## Rb3NaPb4O6 (space group R3)
r2SCAN results
ΔE_f: -1.37 eV atom⁻¹

## wurtz-stannite Cu2ZnSiS4
r2SCAN results
calculated Kane parameter E_p for the transition across the lowest direct bandgap: 0.71 eV